Computed values

Crystal & Symmetry & Case & Functional & Remark & Result \\
\hline
Al2Cu2Ni & - & thin (010)-oriented layer, thickness ≈ 7 Å, indexed as {001} in the underlying tetragonal cell, In substituted for the outermost Al & LDA & doubtful & average DOS within approximately ±0.2 eV of the Fermi level 0.418 states/eV per atom \\
rhombohedral Sn4Ti6Hf(10-11) & R-3m & 14.3-Å-thick slab & HISS & - & average DOS within approximately ±0.2 eV of the Fermi level 0.583 states/eV per atom \\
PtCo3Rh & - & thin (11-20)-oriented layer, approximately 8 Å thick, with Cu on the outermost Rh sites & HISS & - & average DOS within approximately ±0.2 eV of the Fermi level 0.153 states/eV per atom; spin polarization around the Fermi energy 60.41 %; highest spin magnetic moment among all atomic sites 2.318 μB \\
monoclinic Al3Cu4Ir3(100) & P2/m & 11.3-Å-thick slab & HSE06 & - & average DOS within approximately ±0.2 eV of the Fermi level 0.309 states/eV per atom \\